First-principles data

PET-MAD-S 1.6 (machine-learned potential) run on orthorhombic TiSnSe₄ (Imma), -1.5% biaxial strain parallel to (001) finished: mean atomic volume = 24.5 Å³/atom
PET-OMat-S (machine-learned potential) run on orthorhombic CuCo₂Ni (Pmm2) (remark: without LO-TO splitting) finished: highest-frequency Γ mode without LO–TO splitting = 284 1/cm